Ge3(PO4)F3 (P1, No. 1) was studied in DFT (r2SCAN), where its shear modulus equals 9.4 GPa, its Young's modulus equals 22.7 GPa, its Poisson ratio equals 0.21, its density equals 3.41 g/cm³, its hydrostatic bulk modulus equals 10.9 GPa and its universal anisotropy index equals 3.4.

rubidium iron molybdate (P-3, No. 147) was studied in r²SCAN+U, where its shear modulus equals 18.2 GPa, its Young's modulus equals 38.8 GPa, its Poisson ratio equals 0.06, its density equals 3.72 g/cm³, its hydrostatic bulk modulus equals 14.5 GPa and its universal anisotropy index equals 1.9.

Within DFT (r2SCAN), ZrMn6Sn6 (P6/mmm, No. 191) is found to have a shear modulus of 53.7 GPa, a Young's modulus of 128 GPa, a Poisson ratio of 0.19, a density of 7.69 g/cm³, a hydrostatic bulk modulus of 69.6 GPa and a universal anisotropy index of 0.05.

Ag2Au3Al (Cmmm) was studied in DFT (r2SCAN), where its shear modulus equals 20.1 GPa, its Young's modulus equals 57.1 GPa, its Poisson ratio equals 0.42, its density equals 13.6 g/cm³, its hydrostatic bulk modulus equals 124 GPa and its universal anisotropy index equals 8.3.

Sr2Pd2Zn (C2/c, No. 15) was studied in DFT (r2SCAN), where its shear modulus equals 23.1 GPa, its Young's modulus equals 60.6 GPa, its Poisson ratio equals 0.31, its density equals 6.28 g/cm³, its hydrostatic bulk modulus equals 53.4 GPa and its universal anisotropy index equals 0.30.

Within r²SCAN+U, γII-lithium iron orthosilicate is found to have a shear modulus of 46.1 GPa, a Young's modulus of 118 GPa, a Poisson ratio of 0.28, a density of 3.21 g/cm³, a hydrostatic bulk modulus of 79.7 GPa and a universal anisotropy index of 0.59.

SrBi2Se4 (Cmcm, No. 63) was studied in r²SCAN+rVV10, where its shear modulus equals 22.4 GPa, its Young's modulus equals 59.1 GPa, its Poisson ratio equals 0.32, its density equals 6.66 g/cm³, its hydrostatic bulk modulus equals 53.9 GPa and its universal anisotropy index equals 0.70.

C5H6AgN3O2 (Fdd2, No. 43) was studied in r²SCAN+rVV10, where its shear modulus equals 12.0 GPa, its Young's modulus equals 30.7 GPa, its Poisson ratio equals 0.28, its density equals 2.22 g/cm³, its hydrostatic bulk modulus equals 16.4 GPa and its universal anisotropy index equals 3.3.

Within r²SCAN+rVV10, C16H26Co2O4P2 (P-1, No. 2) is found to have a shear modulus of 4.9 GPa, a Young's modulus of 12.7 GPa, a Poisson ratio of 0.29, a density of 1.56 g/cm³, a hydrostatic bulk modulus of 9.8 GPa and a universal anisotropy index of 1.2.

Sc3Ni2CuZn3 (P-62m, No. 189) was studied in DFT (r2SCAN), where its shear modulus equals 31.3 GPa, its Young's modulus equals 85.5 GPa, its Poisson ratio equals 0.37, its density equals 6.09 g/cm³, its hydrostatic bulk modulus equals 107 GPa and its universal anisotropy index equals 2.0.

Within r²SCAN+rVV10, CuCrP2S6 (P21/c) is found to have a shear modulus of 22.7 GPa, a Young's modulus of 56.8 GPa, a Poisson ratio of 0.25, a density of 3.12 g/cm³, a hydrostatic bulk modulus of 29.7 GPa and a universal anisotropy index of 4.6.

Mg2NiZn3 (R-3m, No. 166) was studied in DFT (r2SCAN), where its shear modulus equals 62.1 GPa, its Young's modulus equals 152 GPa, its Poisson ratio equals 0.23, its density equals 5.62 g/cm³, its hydrostatic bulk modulus equals 93.1 GPa and its universal anisotropy index equals 0.16.

HfFeSn (P-62m) was studied in DFT (r2SCAN), where its shear modulus equals 67.8 GPa, its Young's modulus equals 172 GPa, its Poisson ratio equals 0.27, its density equals 11 g/cm³, its hydrostatic bulk modulus equals 123 GPa and its universal anisotropy index equals 0.37.

Co3RuIr4 (P4/mmm, No. 123) was studied in DFT (r2SCAN), where its shear modulus equals 169 GPa, its Young's modulus equals 422 GPa, its Poisson ratio equals 0.25, its density equals 16.8 g/cm³, its hydrostatic bulk modulus equals 285 GPa and its universal anisotropy index equals 0.66.

NbNi4Al3 (R-3m) was studied in DFT (r2SCAN), where its shear modulus equals 65.5 GPa, its Young's modulus equals 176 GPa, its Poisson ratio equals 0.34, its density equals 6.77 g/cm³, its hydrostatic bulk modulus equals 184 GPa and its universal anisotropy index equals 1.6.

Within r²SCAN+rVV10, C24H24N4O4Si (P-1, No. 2) is found to have a shear modulus of 5.3 GPa, a Young's modulus of 14.0 GPa, a Poisson ratio of 0.31, a density of 1.43 g/cm³, a hydrostatic bulk modulus of 12.0 GPa and a universal anisotropy index of 2.6.